Simulation summary

The initial uptake of tetraisopropoxohafnium with no inhibitor on H-terminated Si(100)-(2×1) (one H per dimer atom) vs. a-SiO2 (4.1 OH/nm²) (P_prec = 10 Pa) was studied in transition-state theory on optB88-vdW//r²SCAN+rVV10 (no better than guessing on published processes) (remark: r2SCAN+rVV10 missed its lab check on sticking probabilities; first steps on ideal surfaces, not a film's selectivity; one patch of a glass that a learned potential made; the limits are for a further step that takes 1 s or no time; the slab has a lower form; this approach missed its lab check on selectivity), where its decadic logarithm of the rate of uptake on H-terminated Si normalised to that on SiO2 (lower bound, 150 °C) equals -10.3, its decadic logarithm of the rate of uptake on H-terminated Si normalised to that on SiO2 (lower bound, 250 °C) equals -9.5, its decadic logarithm of the rate of uptake on H-terminated Si normalised to that on SiO2 (lower bound, 350 °C) equals -8.9, its upper limit of the log10 uptake rate ratio, H-terminated Si vs. SiO2, at 150 °C equals -7.4, its upper limit of the log10 uptake rate ratio, H-terminated Si vs. SiO2, at 250 °C equals -7.4 and its upper limit of the log10 uptake rate ratio, H-terminated Si vs. SiO2, at 350 °C equals -7.4.